Compound & Symmetry & System & Functional & Remark & Result \\
\hline
Rb₃Ag₃P₂ & R3̄m, #166 & - & hybrid DFT (HSE06) & - & calculated min. direct gap 2.00 eV \\
OsAl₃ & P4₂/mnm, #136 & - & DFT (r2SCAN) & - & shear modulus of elasticity 81 GPa; Young's modulus (Y) 203 GPa \\
barium monogermanide (BaGe) & Cmcm, #63 & - & r2SCAN, from the optical spectrum & - & ħω_p (Drude) 1.85 eV \\
hexaindium heptasulfide (In₆S₇) & P2₁/m, #11 & (101) face & DFT (r2SCAN) & - & surface energy γ 0.30 J m⁻² \\
lithium nickel vanadate (LiNiVO₄) & P4₃22, #95 & - & r2SCAN+U & - & bulk modulus K 135 GPa \\
UWO₅ & P222₁, #17 & - & Boltzmann equation in r2SCAN & - & off-diagonal share of the lattice thermal conductivity at room temperature from r2SCAN Boltzmann transport 3.30 %; mode-averaged phonon linewidth normalized by frequency at room temperature with the r2SCAN meta-GGA 1.7 % \\
Na₂CuP & Cmcm, #63 & - & hybrid DFT (HSE06) & - & calculated E_gap 1.31 eV \\
Hf₇B₆CN₂ & Cmmm, #65 & - & DFT (r2SCAN) & without scattering by electrons; metallic, and in good metals electrons carry most of the heat; the lattice part leaves out scattering by electrons, so may be too high & isotopically pure average lattice thermal conductivity at room temperature (r2SCAN, BTE) 26.15 W/m-K \\